Simulation summary

r2SCAN+U run on CuCoV2O7 in P1 finished: C44 = 28.9 GPa, C55 = 45.7 GPa, C66 = 42.5 GPa, C14 = -6.6 GPa, C15 = 14.7 GPa, C16 = 13.9 GPa
r²SCAN run on Ca5Pt2 in C2/c finished: C46 = -1.2 GPa
r²SCAN run on CaY2Zn9 in R-3m finished: C11 = 123 GPa, C12 = 46.9 GPa, C13 = 46.1 GPa, C33 = 146 GPa, C44 = 42.2 GPa, C14 = -1.1 GPa
r2SCAN+rVV10 run on C7H10Al3FNO12P3 in P-1 finished: C45 = 3.2 GPa, C46 = 1.7 GPa, C56 = -0.4 GPa
r2SCAN+U run on BaCo(PO4)2 in R-3 finished: C15 = -1.3 GPa
r2SCAN+U run on NiFeO(PO4) in Pnma finished: C44 = 81.0 GPa, C55 = 62.6 GPa, C66 = 60.8 GPa
r2SCAN+rVV10 run on OsOF4 in P2_1/c finished: C44 = 16.6 GPa, C55 = 16.4 GPa, C66 = 13.2 GPa, C15 = -7.6 GPa, C25 = -7.8 GPa, C35 = -2.4 GPa
r²SCAN run on Zr3NiIrPdAl3 in P-6 finished: C11 = 243 GPa, C12 = 92.7 GPa, C13 = 133 GPa, C33 = 192 GPa, C44 = 94.2 GPa
r²SCAN run on Sr5Al5Si in P-6m2 finished: C11 = 70.7 GPa, C12 = 23.7 GPa, C13 = 22.9 GPa, C33 = 75.7 GPa, C44 = 22.0 GPa
r2SCAN+rVV10 run on cotunnite-type EuCl2 finished: C44 = 12.6 GPa, C55 = 16.1 GPa, C66 = 28.0 GPa
r²SCAN run on SrLaC4 in C2/m finished: C44 = 42.0 GPa, C55 = 69.5 GPa, C66 = 24.1 GPa, C15 = -62.3 GPa, C25 = 13.0 GPa, C35 = -2.0 GPa
r²SCAN run on Ni2VSe4 in C2/m finished: C11 = 114 GPa, C12 = 44.3 GPa, C13 = 40.4 GPa, C22 = 139 GPa, C23 = 56.0 GPa, C33 = 152 GPa